DFT results

| Crystal | Symmetry | Theory | Result |
|---|---|---|---|
| Cs2Ni3PbF12 | R-3m, #166 | PBE+U | magnetic moment 0.11 μB/atom |
| NiAl7 | P-6m2, #187 | DFT-LDA | density of states within about 0.2 eV of the Fermi level 0.397 states/eV per atom |
| V2MnCoSb2 | R3m, #160 | GGA-PBE | computed band gap 0.17 eV |
| KOsCa2O6 | Fm-3m, #225 | r²SCAN | formation energy -1.75 eV/atom |